| Formula | Case | Theory | Remark | ⁶⁷Zn C_Q [MHz] | Electric-field-gradient (EFG) asymmetry η |
|---|---|---|---|---|---|
| InGaZnO₄ with an amorphous structure | Zn atom (bonded to 5 O; 3.63 Å from the defect) at an O vacancy holding one H (charge +1; as H on metal; the missing O was bonded to 3 In and 1 Ga; nearest metals In at 2.1 Å, In at 2.2 Å, Ga at 2.3 Å, In at 2.3 Å and Ga at 3.3 Å) | DFT (r2SCAN) | such values missed their lab check; a learned potential made the glass; the sign means little, as η is near 1 | -21.3 | 0.97 |